DFT results

1. InGaZnO4 (P2/m), Li on Zn's site, Ga and Zn ordered in rows, charge +1, spin 1, about C1 symmetry, nucleus: O with 1 Ga at 1.91 Å, 1 Li at 1.97 Å and 1 Zn at 2.03 Å, with the most spin, mean of 2 alike: r²SCAN on HSE06 geometries eQV_zz/h at the ¹⁷O nucleus -9.61 MHz, atomic spin population (Voronoi partitioning) 0.665 electrons
2. monoclinic hafnia, F_O-Al_Hf pair, charge +1, spin 1/2, on the O site with 3 Hf at a mean 2.08 Å, about C1 symmetry, nucleus: O with 3 Hf at 2.05 to 2.15 Å, 2.67 Å from the atom with the most spin: PBEsol on HSE06 geometries (remark: a lower, rearranged state exists; the sign means little, as η is near 1) eQV_zz/h at the ¹⁷O nucleus 0.88 MHz
3. zinc oxide, point defect N_i, charge +1, spin 1, about Cs symmetry, nucleus: O with 4 Zn at 1.91 to 1.99 Å, 3.75 Å from the atom with the most spin, mean of 2 alike: r²SCAN on HSE06 geometries eQV_zz/h at the ¹⁷O nucleus -1.10 MHz, atomic spin population (Voronoi partitioning) 0.008 electrons
4. hafnium silicate (I41/amd), H_i-N_O pair, charge +1, spin 1/2, about C1 symmetry, nucleus: O with 1 Si at 1.64 Å and 2 Hf at 2.12 to 2.31 Å, 2.77 Å from the atom with the most spin: DD-PBE0 on HSE06 geometries (remark: this charge is never the stable one; the sign means little, as η is near 1) eQV_zz/h at the ¹⁷O nucleus -2.98 MHz
5. sapphire (aluminum oxide), H_i-C_Al pair, charge +1, spin 1/2, about C1 symmetry, nucleus: O with 4 Al at 1.84 to 1.97 Å, 2.55 Å from the atom with the most spin: r²SCAN on HSE06 geometries (remark: this charge is never the stable one) eQV_zz/h at the ¹⁷O nucleus 2.44 MHz, atomic spin population (Voronoi partitioning) 0.020 electrons
6. low quartz (silica), Cu_i-C_Si pair, charge 0, spin 1/2, about C2 symmetry, nucleus: O with 2 Si at 1.61 Å, 3.14 Å from the atom with the most spin, mean of 2 alike: r²SCAN on HSE06 geometries eQV_zz/h at the ¹⁷O nucleus -5.20 MHz, atomic spin population (Voronoi partitioning) 0.003 electrons
7. bixbyite In2O3 (Ia-3), vacancy of In next to interstitial H, charge -1, spin 1/2, on the In site with 6 O at a mean 2.19 Å, about C1 symmetry, nucleus: O with 1 H at 2.05 Å and 3 In at 2.14 to 2.15 Å, 2.98 Å from the atom with the most spin: r²SCAN on HSE06 geometries (remark: this charge is never the stable one) eQV_zz/h at the ¹⁷O nucleus 2.58 MHz, atomic spin population (Voronoi partitioning) 0.044 electrons
8. ordered Hf0.5Zr0.5O2 (Pc), point defect Al_Zr, polar orthorhombic phase, Hf and Zr in alternate (001) planes, charge +1, spin 1, about C1 symmetry, nucleus: O with 2 Hf at 2.02 to 2.21 Å and 1 Zr at 2.15 Å, 2.65 Å from the atom with the most spin: r²SCAN on HSE06 geometries (remark: a lower, rearranged state exists) eQV_zz/h at the ¹⁷O nucleus 1.72 MHz, atomic spin population (Voronoi partitioning) 0.078 electrons
9. A-lanthana, point defect O_i, charge +1, spin 1/2, about Ci symmetry, nucleus: O with 1 O at 1.32 Å and 3 La at 2.55 to 2.60 Å, part of the defect and with the most spin, mean of 2 alike: DD-PBE0 on HSE06 geometries (remark: this charge is never the stable one; the sign means little, as η is near 1) eQV_zz/h at the ¹⁷O nucleus 14.7 MHz
10. monoclinic zirconium dioxide (P21/c), point defect Cl_O, charge +2, spin 1/2, on the O site with 3 Zr at a mean 2.09 Å, about C1 symmetry, nucleus: O with 3 Zr at 2.06 to 2.15 Å, 2.66 Å from the atom with the most spin: r²SCAN on HSE06 geometries (remark: this charge is never the stable one) eQV_zz/h at the ¹⁷O nucleus 0.67 MHz, atomic spin population (Voronoi partitioning) 0.043 electrons